- Ba2Al7Sn (P-4m2): r²SCAN N(E) within ~0.2 eV of E_F 0.231 states/eV per atom
- copper mercury indium selenide CuHg2InSe4 (I-42m): BLYP+D3(BJ) cell volume per atom 27 Å^3/atom
- strontium magnesium bismuth antimonide SrMg2BiSb (Cmcm): PET-OMAD-S (machine-learned potential) E_form -0.6 eV per atom
- calcium magnesium selenide CaMg2Se3 (Immm): MS-B86bl direction-averaged hole mass m_h (harmonic mean) 0.447 m_e
- delafossite copper(I) aluminate (R-3m): HISS lowest zone-center optical phonon frequency (negative if imaginary) 154.7 cm-1
- copper bismuth rhenium oxide CuBi2ReO6 (C2/m): BEEF-vdW theoretical min. direct gap 0.425 eV
- Zr-Nb-V compound ZrNbV4 (F-43m): WC theoretical band gap E_g 0.0 eV
- strontium gold silicide Sr2Au3Si (R-3m): HISS cell volume per atom 22 Å^3/atom
- TeAsCl (P3m1): LDA (remark: doubtful) static dielectric constant ε_0 36
- Sn2GePb5 (R3m): r²SCAN cell volume per atom 38 Å^3/atom
- Au-Cu-In compound Au2CuIn (I4/mmm): r²SCAN lowest zone-center optical phonon frequency (negative if imaginary) 64.86 cm-1
- TlBiS2 (R-3m): r²SCAN cell parameter a 4.121 Å, cell length c 22.27 Å, calculated density 7.261 g/cm3, average nearest-neighbor distance ⟨d_NN⟩ 2.937 Å, mean interatomic distance between thallium and its 6 nearest neighbouring atoms 3.205 Å; vs experiment: a = 4.15 Å (rhombohedral, hexagonal axes)
- AgIn3As2S2 (P-4m2), at 1.5 GPa: HSE cell volume per atom 26 Å^3/atom
- Hf2PbGeO8 (Cmmm): PET-MAD-S 1.6 (machine-learned potential) lowest zone-center optical phonon frequency (negative if imaginary) 76.30 cm-1, direction-averaged lattice contribution to the thermal conductivity at 300 K 13.68 W/mK, average lattice thermal conductivity of the isotopically pure crystal at 300 K 13.77 W/mK
- Sc6Bi2PS3 (C2/m): HSE lowest zone-center optical phonon frequency (negative if imaginary) 75.72 cm-1
- LiYSe2 (I41/amd): r2SCANh theoretical band gap E_g 2.6 eV
- CrB-type scandium monosilicide: r2SCAN-L cell volume per atom 18 Å^3/atom
- scandium iron oxide ScFeO3 (R-3c): GGA-PBEsol (remark: doubtful: the cell is unstable against strain in DFT) elastic stiffness coefficient c11 181.8 GPa, elastic stiffness coefficient c12 458.1 GPa, elastic stiffness coefficient c13 158.6 GPa, elastic stiffness coefficient c33 245.7 GPa, elastic stiffness coefficient c44 84.02 GPa
- yttrium silver selenide YAgSe2 (C2), fixed YAgS2 cell: r²SCAN average nearest-neighbor distance ⟨d_NN⟩ 2.619 Å, mean bond length between the Se site and its 5 nearest neighbours 2.702 Å
- barium titanium oxide Ba3Ti2O7 (Fmm2), P = 2.5 GPa: GGA-PBEsol static dielectric constant ε_0 99
- GeSi5 (Imm2), under uniaxial strain of -0.75% in the [010] direction: PET-MAD-S 1.6 (machine-learned potential) cell volume per atom 20 Å^3/atom
- Sr2CdSe2F2 (P-4m2): r²SCAN (remark: without LO-TO splitting) highest optical phonon frequency at Γ 306 cm-1
- In2Ga3P2Sb3 (R3m): LDA E_form -0.1 eV per atom
- Ba4Pd2CuAuP4 (Imm2): PET-OMat-S (machine-learned potential) polycrystalline shear wave velocity 2.088 km/s, elastic Debye temperature θ_D 237.6 K
- In3GaPAs3 (P3m1): PET-OMat-S (machine-learned potential) (remark: without LO-TO splitting) highest optical phonon frequency at Γ 299 cm-1
- tin silicide SnSi5 (P2/m): GGA-PBEsol cell volume per atom 22 Å^3/atom
- Zr-Ti-Pd compound ZrTiPd (I4mm): PET-OMat-S (machine-learned potential) polycrystalline shear modulus in the Voigt-Reuss-Hill approximation 37.46 GPa, VRH-averaged elastic modulus E 102.0 GPa, elastic stiffness coefficient c11 183.0 GPa, elastic stiffness coefficient c12 81.59 GPa, elastic stiffness coefficient c13 114.4 GPa, elastic stiffness coefficient c33 128.7 GPa
- SnLi2GeBr6 (R3): MACE-MPA-0+D3(BJ) (machine-learned potential) E_form -1.3 eV per atom
- SnSiS2Se2 (C2): HSE theoretical band gap E_g 2.8 eV
- barium tin sulfide Ba3SnS4 (Pmm2): AM05 cell volume per atom 31 Å^3/atom
- Sr2OPo (P4/nmm): GGA-PBEsol direction-averaged hole mass m_h (harmonic mean) 0.503 m_e, polycrystalline shear modulus in the Voigt-Reuss-Hill approximation 21.01 GPa, VRH-averaged elastic modulus E 54.45 GPa, elastic stiffness coefficient c11 74.30 GPa, elastic stiffness coefficient c12 57.49 GPa
- TiHfSi2C4 (P3m1): GGA-PBEsol (remark: doubtful: the cell is unstable against strain in DFT) elastic stiffness coefficient c11 306.8 GPa, elastic stiffness coefficient c12 120.5 GPa, elastic stiffness coefficient c13 99.41 GPa, elastic stiffness coefficient c33 364.9 GPa, elastic stiffness coefficient c44 -68.05 GPa